Calculated properties

compound	system	theory	remark	soft-mode share of the ionic permittivity along a
perovskite-phase LaAlO₃	(110) film at +2% biaxial strain, space group C2/c, pseudocubic axes a ≤ b	r²SCAN+rVV10	this method missed its lab check; r2SCAN+rVV10 missed a lab check of how strain shifts anatase's soft mode	0.11